[SOGGA] AsNbO4 (P-1), Cu_i^{0}, supercell size: 36 atoms, reference: pure elements (remark: doubtful: it includes the strain energy of another functional's geometry): formation energy = 1.94 eV
[r2SCAN+SOC] AlAu3Pd (C2/m), Pd_Au^{0} (next to 1 Al, 7 Au and 4 Pd), supercell size: 30 atoms, reference: pure elements (remark: doubtful: it includes the strain energy of another functional's geometry): formation energy = -0.29 eV
[r2SCAN+SOC] In6N2PAs3 (P1), neutral P-on-As antisite (site 2 of 3), 24-atom cell, from the pure elements (remark: doubtful: it includes the strain energy of another functional's geometry): formation energy = 0.00 eV
[DFT-HSE06] Ag3Na2KP2 (R-3m), V_K^{0}, supercell size: 32 atoms, reference: pure elements (remark: doubtful: it includes the strain energy of another functional's geometry): formation energy = 2.05 eV